First-principles data

We ran r2SCAN+rVV10 on the etch step (*N)SiF3 + PF5(g) → *N(PF4) + SiF4(g) (PF5 breaking the last Si-N back bond; once the site has reacted with 2 HF; the site also has a dative bond) on β-Si3N4(0001) with 6.0 NH2 and 6.0 NH per nm² (1.50 nm² cell) (remark: this method missed its lab check on barriers; a higher saddle may lie on the way; other bonds change too; the by-product is still bonded; the reference surface relaxed to a lower form) and found that its transition-state energy relative to the adsorbed products is 1.29 eV.
When the reaction SiH4(g) → SiH3* + H* (dissociative adsorption; SiH3 goes to the Ga adatom and H to the Ga rest atom) at an adatom and the nearest rest atom (bare Ga and bare Ga) on clean GaN(0001)-2×2 with Ga adatoms (1.05 nm² cell) is calculated with RPBE//r2SCAN+rVV10 (remark: r2SCAN+rVV10 missed its lab check on barriers; other bonds change too; the product isn't quite the equation's), the activation energy of the reverse reaction is 0.98 eV.
We ran HISS on a Si dangling bond (backed by three Si, a model of the Pb1 centre) near the interface of Si4O5N2 on Si(001) (1.0 Å into the Si from interface 2, total charge 0, reaction: Si• + H2O → Si-OH + H) (remark: one path at one site in one model; the bonds that change differ from those named; the released atom ends up bonded, not free; not checked against measurements) and found that its reverse reaction barrier is 0.56 eV.
When the etch step (*Si)SiCl3 + HF(g) + H2O(g) → *SiH + H2O(g) + SiCl3F(g) (HF breaking the last Si-Si back bond, with H2O as the proton's relay) on mono-H-terminated Si(111), one H per top-layer Si (1.15 nm² cell) is calculated with ωB97M-V//r2SCAN+rVV10 (remark: r2SCAN+rVV10 missed its lab check on barriers; a higher saddle may lie on the way; the saddle covers only a later part of the step; the saddle covers only part of the step), the transition-state energy relative to the adsorbed products is 2.84 eV.